First-principles data

HSE06 gives the silver tantalum selenide AgTaSe₃ in Cmcm, #63 (same cell size and shape as AgTaS₃) a DOS near EF (about ±0.2 eV) of 0.050 states/eV per atom. rVV10 predicts that Ga₂Al₃N₃P₂ in R3m, #160 has a DOS near EF (about ±0.2 eV) of 0.072 states/eV per atom. PBEsol gives B₄N₂PAs in R3m, #160 (+0.8% uniaxial strain parallel to [112̄0]) a DOS near EF (about ±0.2 eV) of 0.042 states/eV per atom, an E(ε) − E(0) of 0.497 meV atom⁻¹ and a uniaxial tensile stress (negative in compression) of 2.272 GPa. LDA predicts that Mg7Sn in Fm-3m (remark: doubtful: the k-mesh, or the interpolation on it, may be too coarse) has a DOS near EF (about ±0.2 eV) of 0.453 states/eV per atom. r²SCAN+SOC gives rutile VO₂ (at a pressure of 2.5 GPa) a DOS near EF (about ±0.2 eV) of 0.448 states/eV per atom, a maximum spin magnetic moment on a single atom of 1.108 Bohr magnetons and a magnitude of the largest atomic orbital magnetic moment of 0.021 Bohr magnetons. r2SCAN predicts that the Sc-Mn-Rh-Pt compound ScMnRhPt in F4̄3m, #216 has a DOS near EF (about ±0.2 eV) of 0.360 states/eV per atom, a ⟨vF⟩ of 4.861 10⁵ m/s, a spin polarization P close to the Fermi level of 29.45 % and a maximum spin magnetic moment on a single atom of 4.209 Bohr magnetons. HSE12 predicts that the Ca-Mg-Au compound CaMg₂Au₃ in P4/mmm, #123 has a DOS near EF (about ±0.2 eV) of 0.269 states/eV per atom. LDA predicts that the Mg-Ti-Ru compound Mg₃Ti₂Ru in P4/mmm, #123 has a DOS near EF (about ±0.2 eV) of 0.994 states/eV per atom. LDA gives TaNb₂S₂Se₄ in P3m1, #156 a DOS near EF (about ±0.2 eV) of 0.544 states/eV per atom. LDA gives the Ta-Be compound Ta₃Be₂ in P4/mbm, #127 a DOS near EF (about ±0.2 eV) of 0.828 states/eV per atom. SOGGA predicts that the calcium aluminum oxide Ca₃AlO in Pm3̄m, #221 (-0.5% uniaxial strain parallel to [110]) has a DOS near EF (about ±0.2 eV) of 0.701 states/eV per atom. WC gives the Ti-Ag compound Ti₃Ag in Pm3̄n, #223 (ε_biax = -2% in the (001) plane) a DOS near EF (about ±0.2 eV) of 1.228 states/eV per atom.